First-principles data

InCu2N (space group R-3m, No. 166) / DFT-PBEsol / volume: 13.2 Å^3/atom